Calculations on hexagonal Ac₃SbSe₂ (P6₃/mmc) with r2SCAN+rVV10 yield a magnetic moment of 0.00 μB/atom.
Calculations on rhombohedral calcium copper sulfide Ca₅Cu₂S₄ (R3̄m) with r2SCAN yield a volume per atom of 22.3 A^3/atom.